Calculated properties

rhombohedral ScInB<sub>2</sub>O<sub>6</sub> in No. 155, 2 + 2 superlattice by DFT (PBEsol) -> mean electron mass 0.62 m_e
Al2Ga2P3As in Amm2, 1 + 1 superlattice by mBJ (remark: doubtful) -> mean electron mass 0.30 m_e
InAl3P4 in Amm2 by DFT (PBEsol) -> mean electron mass 0.33 m_e
Zn4Se2TeS in Pm, 1 + 1 superlattice by SCAN -> mean electron mass 0.15 m_e
ZnSnO2 in P4mm, 1 + 1 superlattice by DFT-LDA (remark: doubtful) -> mean electron mass 0.34 m_e
rhombohedral ordered MgSn<sub>0.5</sub>Si<sub>0.5</sub>O<sub>3</sub> in No. 146 by DFT (PBEsol) -> mean electron mass 0.37 m_e
monoclinic CuAgAl<sub>2</sub>Se<sub>4</sub> (copper silver aluminum selenide) in No. 7, 2 + 2 superlattice by DFT (PBE) -> mean electron mass 0.12 m_e
monoclinic ordered Si<sub>0.5</sub>Ge<sub>0.5</sub>Te<sub>0.5</sub>S<sub>1.5</sub> in No. 3, 2 + 2 superlattice by DFT (PBE) -> mean electron mass 0.81 m_e
monoclinic ordered RbLiSe<sub>0.5</sub>S<sub>0.5</sub> in No. 11, 2 + 2 superlattice by DFT (PBEsol) -> mean electron mass 0.28 m_e
paraelectric LiNbO<sub>3</sub> by DFT (PBE) (remark: doubtful) -> mean electron mass 0.60 m_e
orthorhombic ordered Cs<sub>0.5</sub>Rb<sub>0.5</sub>CuS<sub>2</sub> in No. 38, 3 + 3 superlattice by DFT (PBEsol) -> mean electron mass 1.31 m_e
YScO3 in P3m1, 1 + 1 superlattice by r2SCAN meta-GGA -> mean electron mass 0.96 m_e